First-principles data

Formula	System	Method	Remark	Result
free-standing HfO$_{2}$ slab (parent phase: polar orthorhombic Pca21, orientation: (110), cation layers: 8)	polar axis c, with 3 × (O replaced by NH) on each face per 36 Å² cell	r²SCAN+rVV10	not checked against measurements	mean bond length of N bound to 4 cations (inside the film) 2.14 Å; mean Bader charge of N bound to 4 cations (inside the film) -1.63 e
a free-standing (0001) film of 3 cation layers cut from wurtzite (P63mc) AlN	2×2 cell, with 3 × (OH⁻ added on the positive face and H⁺ added on the negative face) per 33 Å² cell	r²SCAN+rVV10	not checked against measurements	mean bond length of N bound to 4 cations (at the polarization's positive face) 1.90 Å; mean Bader charge of N bound to 4 cations (at the polarization's positive face) -2.37 e; mean bond length of NH bound to 3 cations (at the polarization's positive face) 2.01 Å; mean Bader charge of NH bound to 3 cations (at the polarization's positive face) -1.57 e; mean bond length of NH2 bound to 2 cations (at the polarization's positive face) 2.02 Å; mean Bader charge of NH2 bound to 2 cations (at the polarization's positive face) -0.82 e
substrate-free film of 6 cation layers cut parallel to (10$\bar{1}$0) from a wurtzite-type GaN crystal (P63mc)	2×1 cell, with 3 H2O taken up on each face per 33 Å² cell	r²SCAN+rVV10	not checked against measurements	mean bond length of N bound to 4 cations (at the surface) 1.95 Å; mean Bader charge of N bound to 4 cations (at the surface) -1.62 e; mean bond length of NH bound to 3 cations (at the surface) 1.95 Å; mean Bader charge of NH bound to 3 cations (at the surface) -1.06 e; mean Bader charge of NH3 bound to no cations (at the surface) 0.04 e; mean bond length of O bound to 3 cations (at the surface) 1.90 Å